Calculations on Cd2GeSe4 (I-4) with DFT-PBEsol yield a second-order elastic constant C33 of 41.18 GPa, a second-order elastic constant C44 of 20.89 GPa, a Poisson's ratio (Voigt–Reuss–Hill average) of 0.284, a polycrystalline P-wave velocity of 3.213 km/s, a polycrystalline shear wave velocity of 1.765 km/s and a Debye temperature (elastic) of 197.8 K. Calculations on KInO2 (P63/mmc) with DFT (LDA) yield a second-order elastic constant C33 of 184.3 GPa, a second-order elastic constant C44 of 47.39 GPa, a Poisson's ratio (Voigt–Reuss–Hill average) of 0.275, a polycrystalline P-wave velocity of 5.775 km/s, a polycrystalline shear wave velocity of 3.218 km/s and a Debye temperature (elastic) of 443.4 K. Calculations on HgZn4Te4S (I-4) with DFT-r2SCAN yield a second-order elastic constant C33 of 72.50 GPa, a second-order elastic constant C44 of 32.33 GPa, a largest normal-mode wavenumber at the simulation cell's Brillouin-zone center of 276.8 cm⁻¹, an E_mix (ref. HgZn4S5 and HgZn4Te5, both I-4) of 15.35 meV atom⁻¹, a Poisson's ratio (Voigt–Reuss–Hill average) of 0.299 and a polycrystalline P-wave velocity of 3.727 km/s. With DFT-PBEsol, we obtain for LiAg2NbSe4 (P-42m) a second-order elastic constant C33 of 28.09 GPa, a second-order elastic constant C44 of 3.36 GPa and a Poisson's ratio (Voigt–Reuss–Hill average) of 0.299. With HSE12s, we obtain for MoRu3Al2 (P4/mmm) a second-order elastic constant C33 of 442.8 GPa, a second-order elastic constant C44 of 129.0 GPa, a Poisson's ratio (Voigt–Reuss–Hill average) of 0.294, a polycrystalline P-wave velocity of 6.685 km/s, a polycrystalline shear wave velocity of 3.612 km/s and a Debye temperature (elastic) of 504.2 K. Calculations on B5P2AsSb2 (R3m) with DFT-PBEsol yield a second-order elastic constant C33 of 324.2 GPa, a second-order elastic constant C44 of 101.2 GPa, a Poisson's ratio (Voigt–Reuss–Hill average) of 0.166, a calculated Vickers hardness (empirical relation) of 17.01 GPa, a polycrystalline P-wave velocity of 7.491 km/s and a polycrystalline shear wave velocity of 4.742 km/s. With DFT-PBEsol, we obtain for Zr3Mo3N4 (R32) a second-order elastic constant C33 of 400.5 GPa, a second-order elastic constant C44 of 134.1 GPa, a Poisson's ratio (Voigt–Reuss–Hill average) of 0.297, a polycrystalline P-wave velocity of 7.243 km/s, a polycrystalline shear wave velocity of 3.893 km/s and a Debye temperature (elastic) of 558.5 K. With HSE06+D3(BJ), we obtain for Ta2Sn2S7Se (P3m1) a second-order elastic constant C33 of 54.78 GPa, a second-order elastic constant C44 of 18.22 GPa and a Poisson's ratio (Voigt–Reuss–Hill average) of 0.233. Calculations on Ta2VN3 (P-62c) with DFT-PBEsol yield a second-order elastic constant C33 of 686.3 GPa, a second-order elastic constant C44 of 188.5 GPa, a Poisson's ratio (Voigt–Reuss–Hill average) of 0.256, a polycrystalline P-wave velocity of 6.838 km/s, a polycrystalline shear wave velocity of 3.918 km/s and a Debye temperature (elastic) of 591.2 K. With DFT-r2SCAN, we obtain for Sc3Ni2Hg (P4/mmm) a second-order elastic constant C33 of 141.3 GPa, a second-order elastic constant C44 of 52.54 GPa, a Poisson's ratio (Voigt–Reuss–Hill average) of 0.311, a polycrystalline P-wave velocity of 4.767 km/s, a polycrystalline shear wave velocity of 2.495 km/s and a Debye temperature (elastic) of 320.2 K. With DFT-PBEsol, we obtain for TiNbNi2Zn2 (P-3m1) a second-order elastic constant C33 of 318.9 GPa, a second-order elastic constant C44 of 55.56 GPa, a free-carrier plasma energy averaged over all directions of 4.365 eV, an ab-plane unscreened plasma frequency of 3.372 eV, a Drude ħω_p (c-axis component) of 5.867 eV and an orientation-averaged ρλ product of 12.91 10⁻¹⁶ Ω m². With DFT-PBEsol, we obtain for NbPt2Zn3 (P4/mmm) a second-order elastic constant C33 of 202.2 GPa, a second-order elastic constant C44 of 109.7 GPa, a free-carrier plasma energy averaged over all directions of 4.951 eV, an ab-plane unscreened plasma frequency of 5.113 eV, a Drude ħω_p (c-axis component) of 4.611 eV and an orientation-averaged ρλ product of 14.76 10⁻¹⁶ Ω m².